Crystal & Space group & Case & Theory & Remark & Paramagnet's electronic thermal conductivity at 600 K by DMFT [W/(m K)] \\
\hline
B$_6$Mn$_2$Y & Immm, no. 71 & - & r2SCAN+DMFT at 600 K with a fixed double counting & with mostly assumed scattering & 15.2 \\
Co-Os compound CoOs$_3$ & Pm$\bar{3}$m, no. 221 & - & r2SCAN+DMFT at 600 K with a fixed double counting & with mostly assumed scattering & 138.7 \\
Fe5Ni7 & P4/mmm & j: 0.2, double counting: fixed, bands: r2scan, kelvin: 600 & r2SCAN+DMFT at 600 K with J = 0.2 eV and a fixed double counting & with mostly assumed scattering & 44.1 \\
FeCo3B4 & Pm & - & r2SCAN+DMFT at 600 K with a fixed double counting & with mostly assumed scattering & 7.5 \\
hexagonal dicobalt germanide & P6$_3$/mmc, no. 194 & double counting: fixed, bands: r2scan, kelvin: 600 & r2SCAN+DMFT at 600 K with a fixed double counting & with mostly assumed scattering & 23.9 \\
Mn-Os compound Mn$_3$Os$_{13}$ & Amm2, no. 38 & - & r2SCAN+DMFT at 600 K with a fixed double counting & with mostly assumed scattering & 88.7 \\
V-Co-Be compound VCo$_4$Be$_3$ & R$\bar{3}$m, no. 166 & double counting: fixed, bands: r2scan, kelvin: 600 & r2SCAN+DMFT at 600 K with a fixed double counting & with mostly assumed scattering & 24.0 \\
Sc-Co-Ga compound Sc$_3$CoGa$_5$ & Amm2, no. 38 & - & r2SCAN+DMFT at 600 K with a fixed double counting & with mostly assumed scattering & 12.2 \\
CaRhO3 & Cmcm & - & r2SCAN+DMFT at 600 K & with mostly assumed scattering & 2.9 \\
Fe$_2$Ge$_2$Nd & I4/mmm, no. 139 & j: 0.4, double counting: fixed, bands: r2scan, kelvin: 600 & r2SCAN+DMFT at 600 K with J = 0.4 eV and a fixed double counting & with mostly assumed scattering & 16.6 \\
V$_3$Mn$_3$Si$_2$ (vanadium manganese silicide) & R3m, no. 160 & double counting: fixed, bands: r2scan, kelvin: 600 & r2SCAN+DMFT at 600 K with a fixed double counting & with mostly assumed scattering & 10.4 \\
Nd-Co-In compound Nd$_2$Co$_2$In & Cmmm, no. 65 & - & r2SCAN+DMFT at 600 K with a fixed double counting & with mostly assumed scattering & 21.8 \\
MnAl$_2$Si (manganese aluminum silicide) & P6$_3$/mmc, no. 194 & - & r2SCAN+DMFT at 600 K with a fixed double counting & with mostly assumed scattering & 26.3 \\
Nd2CoN3 & Immm & j: 0.2, double counting: fixed, bands: r2scan, kelvin: 600 & r2SCAN+DMFT at 600 K with J = 0.2 eV and a fixed double counting & with mostly assumed scattering & 13.4 \\
Fe-Be compound Fe$_2$Be & I4/mcm, no. 140 & u: 0.5, j: 0.1, double counting: fixed, bands: r2scan, kelvin: 600 & r2SCAN+DMFT at 600 K with U = 0.5 eV, J = 0.1 eV and a fixed double counting & with mostly assumed scattering & 32.7 \\
Fe$_5$Ga$_2$Si (iron gallium silicide) & I4/mmm, no. 139 & j: 0.3, double counting: fixed, bands: r2scan, kelvin: 600 & r2SCAN+DMFT at 600 K with J = 0.3 eV and a fixed double counting & with mostly assumed scattering & 21.7 \\